DFT results

formula; space group; case; theory; specific surface energy [J/m²]
Ag2BiTaO6; R-3; (11-20) surface; r2SCAN+rVV10; 0.84
NaHf2ZrN4; R3m; (0001) surface; r2SCAN+rVV10; 1.16
Pt3P2; Ibam; (101) surface; DFT (r2SCAN); 1.15
NiBa2Si3(21-30) surface; #189; spin-restricted; DFT (r2SCAN); 0.95
Sn2Pt5Pd(101) surface; #107; -; DFT (r2SCAN); 1.59
AgBaGe(10-12) surface; #194; -; DFT (r2SCAN); 0.61
Pb5Ba3(001) surface; #63; -; DFT-PBE; 0.47
Cs3LuAs2; Ibam; (100) surface; r2SCAN+rVV10; 0.22